compound, system, functional, remark, result
"hydroxylated monoclinic ZrO2(-111), with 4.5 bridging OH per nm²", "Co atom (bonded to 7 C) of intact adsorbed CoCp(CO)2, coverage 0.75 per nm²", r2SCAN+rVV10, -, distance from Co to its nearest bonded C neighbour 1.70 Å; longest Co–C bond 2.09 Å; z − z(top heavy atom of the adsorbate-free surface) 2.3 Å
distorted cubic TaN(100) without adsorbates, "Co atom (bonded to 4 C, and to N and 2 Ta of the surface) of intact adsorbed CoCp2, coverage 0.65 per nm²", r2SCAN+rVV10, "the thin slab distorts; the surface is metastable, as it has a lower form; partly dissociated, with a bond stretched by over 18%", distance from Co to its nearest bonded C neighbour 2.08 Å; longest Co–C bond 2.33 Å; Co–N bond length to the surface 1.98 Å; smallest r(Co–Ta) to a substrate atom 2.46 Å; max. Co-Ta bond length (adsorbate-substrate) 2.51 Å; z − z(top heavy atom of the adsorbate-free surface) 1.2 Å